DFT results

gaseous CrI
functional: ωB97M-V//PBE0-D3(BJ)
ground-state spin multiplicity, M = 2S + 1: 6

gaseous PdH⁺, cation of: palladium monohydride
functional: ωB97M-V//ωB97X-D3(BJ)
spin multiplicity of the lowest electronic state: 1

gaseous Mo(NCMe)⁺, rearranged, cation of: (acetonitrile)molybdenum
functional: ωB97M-V//ωB97X-D3(BJ)
spin multiplicity of the lowest electronic state: 6

gaseous Fe(CO)4(SMe2)⁺, cation of: tetracarbonyl(dimethyl sulfide)iron
functional: ωB97M-V//ωB97X-D3(BJ)
spin multiplicity of the lowest electronic state: 2